Computed values

Compound, Space group, Case, Theory, Remark, Result
Mn₂TiS₄, #8, calculated at 300 K, DFT (r2SCAN), -, κ_L along a 1.4 W/(m K); lattice thermal conductivity along the b axis 2.7 W/(m K); κ_ph ∥ c 1.4 W/(m K)
Mg2NiF6, P42/mnm, at 600 K, r2SCAN+U, -, κ_L along a 6.0 W/(m K); lattice thermal conductivity along the b axis 6.0 W/(m K); κ_ph ∥ c 8.1 W/(m K)
Mn₂FeGe₅, #118, calculated at 300 K, DFT (r2SCAN), "metallic, and in good metals electrons carry most of the heat; the lattice part leaves out scattering by electrons, so may be too high", κ_L along a 2.1 W/(m K); lattice thermal conductivity along the b axis 2.1 W/(m K); κ_ph ∥ c 1.6 W/(m K)
melilite-type Ba₂MgGe₂O₇, -, calculated at 600 K, DFT (r2SCAN), -, κ_L along a 1.7 W/(m K); lattice thermal conductivity along the b axis 1.7 W/(m K); κ_ph ∥ c 1.2 W/(m K)
Ba2SeS, Pmmn, at 600 K, r2SCAN+rVV10, -, κ_L along a 2.6 W/(m K); lattice thermal conductivity along the b axis 2.7 W/(m K); κ_ph ∥ c 2.4 W/(m K)
Sr₂ZrO₄, #55, calculated at 600 K, DFT (r2SCAN), -, κ_L along a 2.6 W/(m K); lattice thermal conductivity along the b axis 2.8 W/(m K); κ_ph ∥ c 4.5 W/(m K)
Nb₃SBr₇, #156, calculated at 600 K, r2SCAN+rVV10, -, κ_lat 2.0 W/(m K); lattice thermal conductivity κ_l in the absence of isotopic disorder 2.1 W/(m K); polycrystalline lattice thermal conductivity (100 nm grain size) 1.5 W/(m K); lattice thermal diffusivity 1.3 mm²/s; heat capacity at constant volume (C_v) 1.62 MJ/(m³ K); anharmonic phonon linewidth as a percentage of phonon frequency (weighted by heat capacity) 1.9
Ca₄Bi₂Te, #122, calculated at 600 K, r2SCAN+rVV10, -, κ_L along a 0.76 W/(m K); lattice thermal conductivity along the b axis 0.76 W/(m K); κ_ph ∥ c 0.78 W/(m K)